DFT-LDA run on SiS2 [P21/c] finished: mean electron effective mass = 0.47 m_e
SevenNet-0 (machine-learned potential) run on Y3Se2 [P-3m1], Te substituting for Se, 1 in 14 finished: substitution energy = 0.90 eV
PBEsol+DMFT run on NbMoO₄ [I-4m2] finished: largest lasting moment of a d shell in the paramagnet = 0.231 μB, largest instantaneous moment of a d shell = 1.676 μB
SCAN+rVV10 run on Ga₈N₃P₃Sb₂ [Pm], neutral Ga antisite on the Sb site (site 1 of 2), 32-atom supercell, elemental reference states (remark: doubtful: it includes the strain energy of another functional's geometry) finished: formation energy = 0.44 eV
GAM run on Zr3AlO [Cmcm], neutral H interstitial, 30-atom cell finished: density of states within about 0.4 eV of the Fermi level = 0.553 states/eV per atom
HISS run on ordered Si₀.₂₅Ge₀.₇₅S [Cm] (remark: doubtful: it includes the strain energy of another functional's geometry) finished: energy of mixing from SiS and GeS in the Cmc21 structure = -0.143 meV/atom
DFT (r2SCAN) run on V2WB6 [P6/mmm], Ti substituting for V, 1 in 6 finished: density of states within about 0.4 eV of the Fermi level = 0.394 states/eV per atom
DFT (PBEsol) run on BaGaSnH [P3m1], Sb substituting for Sn, 1 in 9 (remark: doubtful) finished: substitution energy = -0.11 eV
DFT (r2SCAN) run on Ca₂Bi₃ [C2/m], (100) surface plane, 12.0 Å slab finished: mean distance to the nearest neighbour = 3.218 Å, distance between the film's outermost nuclei = 11.00 Å, shortest distance between two atoms = 3.047 Å
PET-OMat-S (machine-learned potential) run on TaSe4 [C2/c], neutral Se-on-Ta antisite, 30-atom cell, Se-rich finished: formation energy = 2.37 eV
DFT (PBEsol) run on Zr₃C₂Sn MAX phase, neutral vacant Zr site (6-fold site), 36 atoms/cell finished: density of states within about 0.4 eV of the Fermi level = 0.297 states/eV per atom
r2SCAN+rVV10 run on BaNbNiAs₂ [I-4m2], neutral native Ni interstitial, 25-atom supercell, elemental reference states finished: formation energy = -0.21 eV
hybrid DFT (HSE06) run on TaCrGaC [P-3m1] finished: density of states within about 0.4 eV of the Fermi level = 0.334 states/eV per atom
DFT-LDA run on BaMg₂AgGe [I4mm], Zn substituting for Ge, sublattice concentration 1/5 (remark: doubtful: it includes the strain energy of another functional's geometry) finished: substitution energy = 1.51 eV
hybrid DFT (HSE06) run on CsKPdH₄ [I-4m2], (100) surface plane, 15.2 Å slab finished: computed smallest direct gap = 3.760 eV
DFT-LDA run on CaCu2Al2 [P4/nmm], (100) surface, 6.2 Å film (remark: doubtful) finished: density of states within about 0.2 eV of the Fermi level = 0.502 states/eV per atom